DFT results

* monoclinic Cd₃S₂Se in Cc, (010) slab, 3.6 Å film: HSE06 hybrid DFT γ_surf 0.25 J m⁻²
* hexagonal Ni₅Pd in P6̄2m, (101̄0) slab, 15.1 Å film: MEAM (force field) γ_surf 1.89 J m⁻²
* Rb2Cu2ZrS4 in C2/m, (010) surface, 7.6 Å film: SevenNet-l3i5 (machine-learned potential) γ_surf 0.33 J m⁻²
* trigonal CN₃Zr₄ in P3̄m1, (112̄0) slab, 8.0 Å film: r2SCAN meta-GGA γ_surf 2.72 J m⁻²
* monoclinic FePt in C2/m, (100) slab, 4.3 Å film: PBEsol+SOC γ_surf 2.00 J m⁻²
* tetragonal AgGe₂Hf in P4/nmm, (100) slab, 5.8 Å film: PET-MAD-S 1.6 (machine-learned potential) γ_surf 1.66 J m⁻²
* tetragonal Fe₄Hf₅Zn in P4/mmm, (110) slab, 6.6 Å film: HSE06 hybrid DFT (remark: doubtful: it includes the strain energy of another functional's geometry) γ_surf 1.90 J m⁻²
* La2AgSn2 in P4/mbm, (100) surface, 15.2 Å film: r2SCAN meta-GGA γ_surf 0.94 J m⁻²
* tetragonal Ni₄Rh in I4/m, (101) slab, 9.0 Å film: r2SCAN+rVV10 (remark: doubtful: it includes the strain energy of another functional's geometry) γ_surf 2.88 J m⁻²
* Ti3WNi2 in P4/mmm, (101) surface, 11.7 Å film: r2SCAN+rVV10 γ_surf 2.93 J m⁻²
* tetragonal HfTe₄ in P4/mcc, (110) slab, 13.8 Å film: HSE06 hybrid DFT (remark: doubtful: it includes the strain energy of another functional's geometry) γ_surf 0.07 J m⁻²
* thortveitite-type As₂Mn₂O₇, (110) slab, 5.2 Å film: PBEsol+SOC (remark: not the ground state; doubtful: it includes the strain energy of another functional's geometry) γ_surf 0.54 J m⁻²
* rhombohedral AgAu₄Ga₂La in R3̄m, (112̄0) slab, 4.4 Å film: HSE06 hybrid DFT (remark: doubtful: it includes the strain energy of another functional's geometry) γ_surf 0.80 J m⁻²
* InGa3AlP5 in Cm, (010) surface, 3.9 Å film: r2SCAN+D4 γ_surf 0.81 J m⁻²
* pyrite-type GeN₂, (001) slab, 9.4 Å film: r2SCAN meta-GGA γ_surf 1.89 J m⁻²
* GaAl3As2Sb2 in P3m1, (11-20) surface, 8.3 Å film: PET-OMAD-S (machine-learned potential) γ_surf 0.52 J m⁻²